Calculated properties

[r2SCAN+rVV10] Y4GeTe3 (Cmmm, no. 65): EFG V_zz (Ge) = 0.84 ×10²¹ V/m², asymmetry parameter of the electric field gradient at Ge = 0.25, absolute value of the nuclear quadrupole coupling constant of germanium = 4.00 MHz, position of the highest-frequency peak in the germanium NQR spectrum = 0.663 MHz
[r2SCAN+rVV10] LaYSe2 (R3m, no. 160): EFG V_zz (La) = -2.65 ×10²¹ V/m², asymmetry parameter of the electric field gradient at La = 0.00, absolute value of the nuclear quadrupole coupling constant of lanthanum = 13.2 MHz, position of the highest-frequency peak in the lanthanum NQR spectrum = 2.83 MHz, EFG V_zz (Y) = -1.09 ×10²¹ V/m², asymmetry parameter of the electric field gradient at Y = 0.00
[r2SCAN+rVV10] Pb3AtBr5 (C2/m, no. 12): EFG V_zz (At) = -67.3 ×10²¹ V/m², asymmetry parameter of the electric field gradient at At = 0.62
[r2SCAN+rVV10] C24H18CuN8O2 (P-1, no. 2): EFG V_zz (Cu) = -7.02 ×10²¹ V/m², asymmetry parameter of the electric field gradient at Cu = 0.22, absolute value of the nuclear quadrupole coupling constant of copper = 37.3 MHz, position of the highest-frequency peak in the copper NQR spectrum = 18.8 MHz, EFG V_zz (O) = -18.0 ×10²¹ V/m², asymmetry parameter of the electric field gradient at O = 0.26
[r2SCAN] Mg2AuZn (P4/mmm, no. 123): EFG V_zz (Mg) = -0.09 ×10²¹ V/m², asymmetry parameter of the electric field gradient at Mg = 0.11, absolute value of the nuclear quadrupole coupling constant of magnesium = 0.415 MHz, position of the highest-frequency peak in the magnesium NQR spectrum = 0.124 MHz, EFG V_zz (Zn) = -0.15 ×10²¹ V/m², asymmetry parameter of the electric field gradient at Zn = 0.15
[r2SCAN] Zr2AlAs (Amm2, no. 38): EFG V_zz (Al) = -1.69 ×10²¹ V/m², asymmetry parameter of the electric field gradient at Al = 0.35, absolute value of the nuclear quadrupole coupling constant of aluminum = 5.97 MHz, position of the highest-frequency peak in the aluminum NQR spectrum = 1.75 MHz, EFG V_zz (As) = -4.17 ×10²¹ V/m², asymmetry parameter of the electric field gradient at As = 0.16
[r2SCAN] CaSc2HfS6 (R3, no. 146): EFG V_zz (Ca) = 1.00 ×10²¹ V/m², asymmetry parameter of the electric field gradient at Ca = 0.00, absolute value of the nuclear quadrupole coupling constant of calcium = 0.987 MHz, position of the highest-frequency peak in the calcium NQR spectrum = 0.211 MHz, EFG V_zz (Hf) = -0.47 ×10²¹ V/m², asymmetry parameter of the electric field gradient at Hf = 0.00
[r2SCAN+rVV10] Ca2CuSi (R3m): EFG V_zz (Cu) = 7.75 ×10²¹ V/m², asymmetry parameter of the electric field gradient at Cu = 0.00, absolute value of the nuclear quadrupole coupling constant of copper = 41.2 MHz, position of the highest-frequency peak in the copper NQR spectrum = 20.6 MHz, EFG V_zz (Si) = 1.57 ×10²¹ V/m², asymmetry parameter of the electric field gradient at Si = 0.00
[r2SCAN+rVV10] RbY6C2Br12 (P-1): EFG V_zz (Rb) = -1.94 ×10²¹ V/m², asymmetry parameter of the electric field gradient at Rb = 0.34, absolute value of the nuclear quadrupole coupling constant of rubidium = 6.27 MHz, position of the highest-frequency peak in the rubidium NQR spectrum = 3.20 MHz, EFG V_zz (C) = -1.79 ×10²¹ V/m², asymmetry parameter of the electric field gradient at C = 0.03
[r2SCAN] Ti5Nb (Amm2): EFG V_zz (Nb) = 6.59 ×10²¹ V/m², asymmetry parameter of the electric field gradient at Nb = 0.25, absolute value of the nuclear quadrupole coupling constant of niobium = 51.0 MHz, position of the highest-frequency peak in the niobium NQR spectrum = 8.46 MHz
[r2SCAN] NASICON-type NaSn2(PO4)3 (R-3, no. 148): EFG V_zz (P) = 0.58 ×10²¹ V/m², asymmetry parameter of the electric field gradient at P = 0.23
[r2SCAN] SrIrGa6 (P4/mmm, no. 123): EFG V_zz (Sr) = 4.04 ×10²¹ V/m², asymmetry parameter of the electric field gradient at Sr = 0.00, absolute value of the nuclear quadrupole coupling constant of strontium = 29.8 MHz, position of the highest-frequency peak in the strontium NQR spectrum = 4.96 MHz
[r2SCAN+rVV10] FrEuBi (P4/nmm, no. 129): EFG V_zz (Bi) = 11.8 ×10²¹ V/m², asymmetry parameter of the electric field gradient at Bi = 0.09, absolute value of the nuclear quadrupole coupling constant of bismuth = 120 MHz, position of the highest-frequency peak in the bismuth NQR spectrum = 20.0 MHz
[r2SCAN] K2Ag2PuS4 (C2/m, no. 12): EFG V_zz (K) = -0.86 ×10²¹ V/m², asymmetry parameter of the electric field gradient at K = 0.01, absolute value of the nuclear quadrupole coupling constant of potassium = 1.25 MHz, position of the highest-frequency peak in the potassium NQR spectrum = 0.624 MHz, EFG V_zz (Ag) = 1.36 ×10²¹ V/m², asymmetry parameter of the electric field gradient at Ag = 0.06
[r2SCAN] Sr5CaAl2O8F2 (Fmm2, no. 42): EFG V_zz (Ca) = 1.47 ×10²¹ V/m², asymmetry parameter of the electric field gradient at Ca = 0.50, absolute value of the nuclear quadrupole coupling constant of calcium = 1.45 MHz, position of the highest-frequency peak in the calcium NQR spectrum = 0.303 MHz, EFG V_zz (Al) = -1.62 ×10²¹ V/m², asymmetry parameter of the electric field gradient at Al = 0.17
[r2SCAN] LiCdInF6 (P42nm, no. 102): EFG V_zz (In) = 4.58 ×10²¹ V/m², asymmetry parameter of the electric field gradient at In = 0.77, absolute value of the nuclear quadrupole coupling constant of indium = 85.6 MHz, position of the highest-frequency peak in the indium NQR spectrum = 13.6 MHz